Simulation summary

Within r²SCAN, aktashite (Cu6Hg3As4S12) is found to have a distance to the next valence band of 0.00 eV.
Rb2CeAg2Te4 (No. 12) was studied in r2SCAN+rVV10, where its distance to the next valence band equals 0.29 eV.
Within r2SCAN+rVV10, C8H15ClN4O3 (No. 2) is found to have a distance to the next valence band of 0.09 eV.
Within r2SCAN+rVV10, K2LiLuSb2 (No. 72) is found to have a distance to the next valence band of 0.58 eV.
TaCl2F2 (Immm) was studied in r2SCAN+rVV10, where its distance to the next valence band equals 2.21 eV.
Sr4GeTeI2 (No. 10) was studied in r2SCAN+rVV10, where its distance to the next valence band equals 0.44 eV.
Hf2ZrNi4Bi2Sb2 (No. 121) was studied in r²SCAN, where its distance to the next valence band equals 0.03 eV.
Sr2BiBr (No. 166) was studied in r2SCAN+rVV10, where its distance to the next valence band equals 0.00 eV.
Within r²SCAN, YAuSe2 (No. 40) is found to have a distance to the next valence band of 0.09 eV.
Within r2SCAN+rVV10, CuAuCl4 (C2/c) is found to have a distance to the next valence band of 0.00 eV.
Within r2SCAN+rVV10, K3NaTl2Cl6 (No. 12) is found to have a distance to the next valence band of 0.00 eV.
Within r2SCAN+rVV10, C13H13NO3S (No. 4) is found to have a distance to the next valence band of 0.00 eV.